According to rev-vdW-DF2, chain-C6 adsorbed on Ni-terminated δ-Ni2Si(100) (axes b < a < c) (chain-C6: a chain of bare carbon atoms) has a minimum adsorbate–surface C–Ni distance of 1.83 Å, a minimum adsorbate–surface C–Si distance of 1.99 Å and a longest C-C bond length in the adsorbate of 1.34 Å.
At the rev-vdW-DF2 level, CH3CH(CH3)NCCH3 adsorbed on the Al/Ni termination of NiAl(110) shows a minimum adsorbate–surface C–Ni distance of 1.92 Å, a minimum adsorbate–surface N–Al distance of 1.96 Å, a longest C-C bond length in the adsorbate of 1.53 Å and a longest intra-adsorbate C-N bond length of 1.48 Å.
According to rev-vdW-DF2, CH3C(CH)OH adsorbed on Ni(111) has a minimum adsorbate–surface C–Ni distance of 1.91 Å, a minimum adsorbate–surface H–Ni distance of 1.72 Å, a longest intra-adsorbate C-H bond length of 1.17 Å, a longest C-C bond length in the adsorbate of 1.49 Å, an adsorbate C–O bond length of 1.34 Å and an adsorbate O–H bond length of 1.00 Å.